Simulation summary

| formula | space group | theory | result |
|---|---|---|---|
| KLa5C2Cl10 | P2_1/c | r2SCAN+rVV10 | NN C–C separation 1.47 Å; La–C nearest-neighbor distance 2.34 Å; La–Cl nearest-neighbor distance 2.84 Å; K–Cl nearest-neighbor distance 3.06 Å |
| Ra2CuAmO6 | I4/mmm | r2SCAN | Cu–O nearest-neighbor distance 1.95 Å; Am–O nearest-neighbor distance 1.97 Å; Ra–O nearest-neighbor distance 2.91 Å |
| Zr5ZnGe3 | P6_3/mcm | r2SCAN | Zr–Zn nearest-neighbor distance 2.70 Å; Zr–Ge nearest-neighbor distance 2.82 Å; NN Zr–Zr separation 2.85 Å |
| Zr4Al3 | P6/mmm | r2SCAN | NN Zr–Zr separation 2.58 Å; NN Al–Al separation 2.72 Å; Zr–Al nearest-neighbor distance 3.06 Å |